Calculated properties

According to rSCAN, Mg₅S₃Se₂ [Cm] (remark: doubtful) has a reciprocal of the direction-averaged inverse hole effective mass of 0.931 mₑ. According to rSCAN, Xe [Im3̄m] (remark: doubtful) has a reciprocal of the direction-averaged inverse hole effective mass of 2.069 mₑ. According to mBJ, InBiTa2O8 [I-4] has a reciprocal of the direction-averaged inverse hole effective mass of 1.661 mₑ. According to DFT-PBEsol, Li₁₀SiP₂S₁₂ [P4₂mc] has a reciprocal of the direction-averaged inverse hole effective mass of 2.125 mₑ. At the GLLB-SC level, GeH₃Cl [Cmc2₁] (at 3 GPa) (remark: doubtful) shows a reciprocal of the direction-averaged inverse hole effective mass of 1.205 mₑ. According to AK13, Y3ScO6 [R3] (-1.6% uniaxial strain along [0001]) (remark: doubtful) has a reciprocal of the direction-averaged inverse hole effective mass of 2.951 mₑ. According to r2SCAN+rVV10, HgCN2 [P21/c] has a reciprocal of the direction-averaged inverse hole effective mass of 1.088 mₑ. At the DFT-PBEsol level, CaCu2GeS4 [I-42m] shows a reciprocal of the direction-averaged inverse hole effective mass of 0.802 mₑ and an optical transition energy (median) of 4.543 eV. According to vdW-DF-C09, ZrHf₃O₈ [P4̄m2] (under biaxial strain of -3% in the (001) plane) (remark: doubtful) has a reciprocal of the direction-averaged inverse hole effective mass of 1.186 mₑ. At the PBEsol+D3 level, As₂S₂Se [R3m] (under biaxial strain of -0.5% in the (0001) plane) shows a reciprocal of the direction-averaged inverse hole effective mass of 0.435 mₑ. At the HSE06+D3 level, CHF3 [P63] (at 8 GPa) (remark: doubtful) shows a reciprocal of the direction-averaged inverse hole effective mass of 6.250 mₑ. According to DFT (LDA), Ca₂AsI [P3m1] has a reciprocal of the direction-averaged inverse hole effective mass of 0.981 mₑ. According to DFT-r2SCAN, CuKSe [P4/nmm] (remark: doubtful) has a reciprocal of the direction-averaged inverse hole effective mass of 0.504 mₑ. According to WC, CdZn5S6 [R3] (+4.5% uniaxial strain along [11-20], other dimensions held) has a reciprocal of the direction-averaged inverse hole effective mass of 0.424 mₑ. At the DFT-r2SCAN level, WGaLaO₆ [P312] shows a reciprocal of the direction-averaged inverse hole effective mass of 2.239 mₑ. At the DFT-PBEsol level, CdZn₃Mg₄S₈ [C2] shows a reciprocal of the direction-averaged inverse hole effective mass of 0.514 mₑ. According to DFT-r2SCAN, Ti₂HfPb₃O₉ [Pm] (remark: doubtful) has a reciprocal of the direction-averaged inverse hole effective mass of 0.541 mₑ. At the DFT-PBEsol level, Zn₂PbCs₂S₄ [C2/m] shows a reciprocal of the direction-averaged inverse hole effective mass of 1.124 mₑ. According to DFT (LDA), NaNCO [R3m] (under biaxial strain of +1.2% in the (0001) plane) has a reciprocal of the direction-averaged inverse hole effective mass of 2.165 mₑ, a strain energy Es of 0.551 meV/atom and a half-trace of the in-plane stress tensor (compression negative) of 0.559 GPa. According to DFT-r2SCAN, InGaO₃ [R3m] has a reciprocal of the direction-averaged inverse hole effective mass of 2.259 mₑ. According to PBEsol+D3(BJ), C₂₂H₁₂N₂O₂S [P1̄] (at 0.5 GPa) (remark: doubtful) has a reciprocal of the direction-averaged inverse hole effective mass of 6.059 mₑ. According to LMBJ, AlGaSe₃ [Cmc2₁] has a reciprocal of the direction-averaged inverse hole effective mass of 0.781 mₑ. At the vdW-DF-cx level, inverse spinel TiMg₂O₄ [Imma] (under biaxial strain of +3% in the (001) plane) (remark: doubtful) shows a reciprocal of the direction-averaged inverse hole effective mass of 2.934 mₑ. At the r2SCAN+rVV10 level, Li₄BaAs₂ [R3̄m] shows a reciprocal of the direction-averaged inverse hole effective mass of 0.426 mₑ.